First-principles data

Cu₂Ba₂O₃ in C2/m was studied in r2SCANh, where its net magnetic moment μ equals 0.00 Bohr magnetons per atom.
InGeTe₂ in R3̄m was studied in r2SCAN+rVV10, where its net magnetic moment μ equals 0.00 Bohr magnetons per atom.
K3NaFe2O8 in P-3m1 was studied in r2SCAN+U+rVV10, where its net magnetic moment μ equals 0.00 Bohr magnetons per atom.
Within r²SCAN, Ga₂Fe₈Ge in C2/m is found to have a net magnetic moment μ of 1.87 Bohr magnetons per atom.
Within r2SCANh, Ca₂Si₂Sb₃P in C2 is found to have a net magnetic moment μ of 0.00 Bohr magnetons per atom.
Within r2SCAN+U+rVV10, VMg₂Cl₆ in C2/m is found to have a net magnetic moment μ of 0.00 Bohr magnetons per atom.
Within r²SCAN, Co₂ThGe₂ in I4/mmm is found to have a net magnetic moment μ of 0.35 Bohr magnetons per atom.
Within r²SCAN, Cu2Cr3TiSe8 in R-3m (remark: the magnetic order is undecided) is found to have a net magnetic moment μ of 0.60 Bohr magnetons per atom.
Fe₂Ba₃Ge₄O₁₄ in C2 was studied in r2SCAN+U, where its net magnetic moment μ equals 0.00 Bohr magnetons per atom.
Cd4Al6O12Te in I-43m was studied in r²SCAN, where its net magnetic moment μ equals 0.00 Bohr magnetons per atom.
Within r²SCAN, NbHf₂Ge₂ in P4/mbm is found to have a net magnetic moment μ of 0.00 Bohr magnetons per atom.
Mn₂CuS₄ in Fd3̄m was studied in r²SCAN, where its net magnetic moment μ equals 1.00 Bohr magnetons per atom.